First-principles data

Calculations on a Ge vacancy near the SiO2/Si0.5Ge0.5(001) interface (Si0.5Ge0.5 strained to Si) (at a depth of 6.4 Å in the Si0.5Ge0.5 from interface 1, with 2 Ge + 2 Si as nearest neighbors) with HSE06 hybrid DFT (remark: one site in one model; this method missed its lab check) yield an isotropic Si-29 hyperfine coupling of the atom with the most spin (charge state -1) of -436.2 MHz.